With r²SCAN, we obtain for OsGa$_{3}$ [P4$_{2}$/mnm] (remark: without LO-TO splitting) a top zone-centre optical mode of 308 cm-1. Calculations on TiIr$_{2}$Al [Fm$\bar{3}$m] (lattice parameters set to TiCo$_{2}$Al values) with SOGGA (remark: without LO-TO splitting) yield a top zone-centre optical mode of 427 cm-1. Calculations on Cu$_{2}$ZrCl$_{6}$ [R3] with HSE06+D3(BJ) (remark: without LO-TO splitting) yield a top zone-centre optical mode of 335 cm-1. Calculations on SrNa$_{2}$SiSSe$_{3}$ [Cm] with r²SCAN (remark: without LO-TO splitting) yield a top zone-centre optical mode of 500 cm-1. With LDA, we obtain for V$_{2}$Sn [I4/mmm] (pressure: 9 GPa) (remark: without LO-TO splitting) a top zone-centre optical mode of 309 cm-1. With r²SCAN, we obtain for Al$_{2}$In$_{2}$PAs$_{3}$ [C2/m] (+3.6% equibiaxial strain in (001)) (remark: without LO-TO splitting) a top zone-centre optical mode of 236 cm-1. With rVV10, we obtain for Ge$_{4}$F$_{4}$I$_{3}$Br [Cm] (remark: without LO-TO splitting) a top zone-centre optical mode of 425 cm-1. With r²SCAN, we obtain for AuBiOSe [Cmme] (remark: without LO-TO splitting) a top zone-centre optical mode of 401 cm-1. Calculations on TlNaTeBr$_{4}$Cl$_{2}$ [C2] (lattice parameters set to KNaTeBr$_{4}$Cl$_{2}$ values) with PBEsol (remark: without LO-TO splitting) yield a top zone-centre optical mode of 239 cm-1. With BEEF-vdW, we obtain for CaLaInSn [F$\bar{4}$3m] (remark: without LO-TO splitting) a top zone-centre optical mode of 150 cm-1. Calculations on Zr$_{4}$CuAg [P4/mmm] with PBEsol (remark: without LO-TO splitting) yield a top zone-centre optical mode of 207 cm-1. Calculations on NiAu$_{4}$Cu [P4/mmm] with r²SCAN (remark: without LO-TO splitting) yield a top zone-centre optical mode of 211 cm-1. Calculations on InGa2AlAs4 [Pmm2] with PET-OMAD-S (machine-learned potential) (remark: without LO-TO splitting) yield a top zone-centre optical mode of 360 cm-1. Calculations on Hf2ZrIr6Pt3 [C2/m] (+1.5% biaxial strain in the (001) plane) with PET-OMat-S (machine-learned potential) (remark: without LO-TO splitting) yield a top zone-centre optical mode of 204 cm-1. With SevenNet-l3i5 (machine-learned potential), we obtain for Li$_{2}$CaOSe [P4/mmm] (remark: without LO-TO splitting) a top zone-centre optical mode of 386 cm-1. With MACE-MPA-0 (machine-learned potential), we obtain for SrPdO$_{3}$ [C2/m] (remark: without LO-TO splitting) a top zone-centre optical mode of 586 cm-1.